- LiAgCl2 (I-42d), S-on-Cl substitution (S_Cl), 1-in-16 replacement: LDA net spin magnetic moment per cell 1 μ_B, maximum local spin moment 0.472 μ_B
- KH (potassium hydride) (Fm-3m), neutral H interstitial (H_i), 32-atom host supercell: LDA net spin magnetic moment per cell 1 μ_B, maximum local spin moment 0.276 μ_B
- antarcticite (CaH12O6Cl2), N-on-O substitution (N_O) (3-fold site), 1-in-12 replacement: r2SCAN net spin magnetic moment per cell 1 μ_B
- PbCo2F6 (P-31m), neutral Pb interstitial, 27-atom cell: PBEsol net spin magnetic moment per cell 18 μ_B, maximum local spin moment 2.516 μ_B
- RbBC4N4 (rubidium tetracyanoborate) (I41/a), Si-on-B substitution (Si_B), 1-in-4 replacement: r2SCAN+rVV10 (remark: doubtful: the cell isn't fully relaxed) net spin magnetic moment per cell 1 μ_B, maximum local spin moment 0.126 μ_B
- CsCrI3 (caesium chromium triiodide) (Pbcn), Cl-on-I substitution (Cl_I) (site 1 of 2), 1-in-24 replacement: GAM net spin magnetic moment per cell 32 μ_B, maximum local spin moment 3.838 μ_B
- Sr3Cd2P4 (C2/m), Ge substituting for P (8-fold site), 1 in 16: PBEsol (remark: doubtful) net spin magnetic moment per cell 0.234 μ_B, maximum local spin moment 0.018 μ_B
- SrAl4O7 (strontium dialuminate) (C2/c), vanadium-on-Sr substitution, 1-in-4 replacement: r2SCAN net spin magnetic moment per cell 3 μ_B, maximum local spin moment 2.514 μ_B
- ordered GaSe0.5S0.5 (R3m), neutral Se antisite on the Ga site (Se_Ga) (next to 1 Ga and 3 Se), 28-atom host supercell: r2SCAN+D3(BJ) net spin magnetic moment per cell 3 μ_B, maximum local spin moment 0.594 μ_B
- BaCaMnTe3 (Cmcm), As-on-Te substitution (As_Te) (6-fold site), 1-in-18 replacement: PBEsol (remark: not the ground state) net spin magnetic moment per cell 29 μ_B, maximum local spin moment 4.169 μ_B
- 2H-stannic sulfide (P-3m1), Ag-on-Sn substitution (Ag_Sn), 1-in-9 replacement: r2SCAN+rVV10 net spin magnetic moment per cell 1 μ_B, maximum local spin moment 0.195 μ_B
- scheelite lutetium vanadate, Cu-on-vanadium substitution (Cu_V), 1-in-4 replacement: r2SCAN-L net spin magnetic moment per cell 2 μ_B, maximum local spin moment 0.511 μ_B
- MgF2 (Pbcn), Bi substituting for Mg, 1 in 8: WC net spin magnetic moment per cell 1 μ_B, maximum local spin moment 0.642 μ_B
- Na2GeO3 (Cm), neutral Na vacancy, 36-atom cell: GAM net spin magnetic moment per cell 1 μ_B, maximum local spin moment 0.209 μ_B
- Bi2S2Se, As substituting for Se in a sheet, 1 in 7: PBEsol net spin magnetic moment per cell 1 μ_B, maximum local spin moment 0.234 μ_B
- Rb2ScInCl6 (R-3), neutral Cl vacancy (V_Cl), 30-atom host supercell: r2SCAN net spin magnetic moment per cell 1 μ_B, maximum local spin moment 0.249 μ_B
- SiC (carborundum) (P3m1), Re-on-Si substitution (Re_Si) (site 1 of 5), 1-in-20 replacement: SCAN+rVV10 net spin magnetic moment per cell 1.068 μ_B, maximum local spin moment 0.797 μ_B
- Mg2SiO4 (dimagnesium silicate) (Cmc21), B-on-Si substitution (B_Si), 1-in-6 replacement: LMBJ net spin magnetic moment per cell 1 μ_B, maximum local spin moment 0.715 μ_B
- α-quartz SiO2 (P3121), neutral Si vacancy, 27-atom cell: r2SCAN+D4 net spin magnetic moment per cell 4 μ_B, maximum local spin moment 0.830 μ_B
- In6GaPAs6 (Imm2), Mg-on-In substitution (Mg_In) (site 4 of 6), 1-in-12 replacement: PBEsol (remark: doubtful) net spin magnetic moment per cell 0.266 μ_B, maximum local spin moment 0.031 μ_B
- double perovskite MgLa2GeO6, Al-on-Ge substitution (Al_Ge), 1-in-4 replacement: PBEsol net spin magnetic moment per cell 0.936 μ_B, maximum local spin moment 0.054 μ_B
- ZrTeS4, Br-on-S substitution (Br_S) (next to 2 Te and 1 Zr) in a sheet, 1-in-48 replacement: HSE12s net spin magnetic moment per cell 1 μ_B, maximum local spin moment 0.236 μ_B
- Cu2ZnSiSe3Te (Cm), neutral Cu-on-Te antisite, 32-atom cell: r2SCAN+D3(BJ)-ATM (remark: doubtful) net spin magnetic moment per cell 0.333 μ_B, maximum local spin moment 0.042 μ_B
- LiN3 (lithium azide) (C2/m), Mg-on-Li substitution (Mg_Li), 1-in-12 replacement: M05 (remark: doubtful) net spin magnetic moment per cell 0.250 μ_B, maximum local spin moment 0.017 μ_B